DFT results

1. gas-phase dissociation Ge(OH)(Me-amd) → Ge(Me-amd) + OH, Me-amd: N,N'-dimethylacetamidinato: B2GP-PLYP-D3(BJ)//ωB97X-D3(BJ) (remark: not checked against measurements) bond dissociation energy at 0 K 4.13 eV
2. polar orthorhombic (Pca21) ZrO2 with Ti on 18.8% of the cation sites, zero stress, single Zr26Ti6O64 SQS, single domain, axis 1 ∥ long axis, axis 3 ∥ P (fluorite reference): DFT-HSE06 (remark: not checked against measurements) elastic stiffness constant C44 77 GPa, elastic stiffness constant C55 24 GPa, elastic stiffness constant C66 84 GPa
3. vitreous Hf2Si2O5N2, reaction Hf-O + H2O → Hf-OH + H-O of one molecule with one Hf-O bond, one site chosen for a low TS energy: bond length 2.02 Å, Hf under attack bound to 3 O and 2 N, departing O bound to 3 Hf at 122° and 133° from the bond: PBE0-D3(BJ) on r2SCAN+rVV10 geometries (remark: a learned potential made the glass; the attacked bond doesn't fully break) calculated transition-state band gap at Γ 4.93 eV, calculated zone-centre energy gap of the cell at the product geometry 4.95 eV
4. the gas-phase reaction Si(CH3)3(N(C(CH3)(NCH3))(CH3)) → CH3NC(CH3)NCH2 + SiH(CH3)3: transition-state theory on CCSD(T)//PBE0-D3(BJ) with Lindemann falloff (remark: the same calculation in ωB97M-V missed its lab check on main-group rates) common logarithm of the gas-phase rate coefficient in s⁻¹ at 300 °C, N2 pressure 100 Pa -15.6
5. reaction Ti(CH3)2Cp2* → Ti(cyclo[CCHCHCHCH])(CH3)2(Cp)* + H* on Si-terminated C49-TiSi2(021) (axes a < c < b): optB88-vdW//rev-vdW-DF2 (remark: this method puts whole depositions too far uphill) surface reaction energy ΔE, each adsorbate in its own cell -0.15 eV
6. Si [Fd-3m], in biaxial tension in (110), equal strains in the plane, free along its normal: DFT-r2SCAN (remark: on a k-mesh that may miss the band edges) calculated band gap at 0% biaxial strain 0.80 eV, calculated band gap at 0.8% biaxial strain 0.73 eV, calculated band gap at 2% biaxial strain 0.64 eV, calculated band gap at 4% biaxial strain 0.50 eV, calculated band gap at 6% biaxial strain 0.36 eV, calculated band gap at 8% biaxial strain 0.25 eV
7. reaction RhCp(CO)2(g) + AlI3(g) + 1/2 H2(g) → RhAl(s) + CpH(g) + 2 CO(g) + 3/2 I2(g): rev-vdW-DF2 (remark: this method missed its lab check, putting depositions too far uphill) reaction energy without zero-point or thermal corrections 1.95 eV, Δ_rG at 200 °C, p_i = 1 bar for every gas 0.67 eV, Δ_rG at 300 °C, p_i = 1 bar for every gas 0.42 eV, Δ_rG at 400 °C, p_i = 1 bar for every gas 0.17 eV
8. reaction 3 Mo(PF3)6(g) + 1/2 Si2H6(g) → Mo3Si(s) + 18 PF3(g) + 3/2 H2(g): rev-vdW-DF2 (remark: this method missed its lab check, putting depositions too far uphill) reaction energy without zero-point or thermal corrections 7.67 eV, Δ_rG at 200 °C, p_i = 1 bar for every gas -6.00 eV, Δ_rG at 300 °C, p_i = 1 bar for every gas -8.57 eV, Δ_rG at 400 °C, p_i = 1 bar for every gas -11.09 eV
9. the gas-phase dissociative electron attachment e⁻ + SnH(SiH3) → Sn(SiH3)⁻ + H: PBE0-D3(BJ)//ωB97X-D3(BJ) (remark: not checked against measurements) thermochemical reaction threshold ΔE(0 K) 0.87 eV
10. CH3CHC(O)CCHCHC* + O* → CH3CC(O)CCHCHC* + OH* step on the (111) surface of Ir: harmonic transition-state theory on optB88-vdW//rev-vdW-DF2 (remark: the same calculation in rev-vdW-DF2 missed its lab check on barriers) log10 of the site-normalized forward rate constant in s⁻¹ at unit coverages, 200 °C 0.2, log10 of the site-normalized forward rate constant in s⁻¹ at unit coverages, 300 °C 2.5, log10 of the site-normalized forward rate constant in s⁻¹ at unit coverages, 400 °C 4.1, log₁₀(k_−1/s⁻¹), reverse step, per site with θ = 1 for each reacting adsorbate, T = 300 °C 4.7
11. HfO2 [P42/nmc], interstitial Al: DFT-HSE06 (remark: this charge state isn't settled) nearest-neighbour Al–O distance, charge state +3 1.85 Å, nearest-neighbour Al–O distance, charge state +2 1.83 Å, nearest-neighbour Al–O distance, charge state +1 1.83 Å
12. cyclo[CH(SiI3)CHCHCHCH]* → Cp(ads) + SiI3* on the Si-terminated (111) surface of CoSi2: rev-vdW-DF2 (remark: not checked against measurements) surface reaction energy ΔE, each adsorbate in its own cell -0.79 eV
13. beta-Si3N4 [P63/m], Ge on Si's site, charge -2, Ge relaxed off the site, like an interstitial beside a vacancy, no free-carrier scattering, averaged over directions: r2SCAN + T-matrix and Boltzmann transport (remark: this method missed its lab check on dopants that give free carriers; the defect's scattering is probably a little low; may not be converged in the phonon mesh; this method makes the pure crystal's conductivity far too high; a defect's relative effect may be much too large) defect concentration at which κ_latt(300 K) is 10% below its defect-free value 3.2e+18 per cm³, defect concentration at which κ_latt(300 K) is 50% below its defect-free value 5.1e+19 per cm³
14. Pt(111) (clean surface), inhibitor layer of aniline (bound by aniline → aniline*), 1.67 nm² supercell: rev-vdW-DF2//r2SCAN+rVV10 (remark: r2SCAN+rVV10 missed its lab check on layers' densities and losses) full-layer coverage, until sites run out or further molecules gain over 1.0 eV less than the first 1.8 molecules per nm²
15. adsorbed SiH3SiHSiH3 on the silicon-terminated (210) surface of TiSi (indexed with b < c < a): rev-vdW-DF2 d(Si_ads–Ti_surf), shortest 2.46 Å, d(H_ads–Ti_surf), shortest 1.88 Å, shortest Si(adsorbate)–Si(surface) bond length 2.46 Å, max. Si-H bond length (adsorbate) 1.63 Å, longest Si-Si bond length in the adsorbate 2.58 Å
16. bcc Mo(110) / Al2Mo-terminated R-3c Al5Mo(0001) junction, bottom layer first, 15 lower to 5 upper surface cells, strain at most 2.7%, close-packed rows parallel: PBEsol + Landauer transport (remark: the same calculation in r2SCAN missed its lab check on sharp joins of pure metals; an idealized interface) ASR (area-specific resistance) 3.10 fΩ m², electron reflection coefficient R (mean), bottom Mo side incidence 82.7 %, mean electron reflection probability for incidence from the upper Al5Mo 46.5 %, ballistic Landauer conductance per unit area 0.2084 ×10¹⁵ S/m²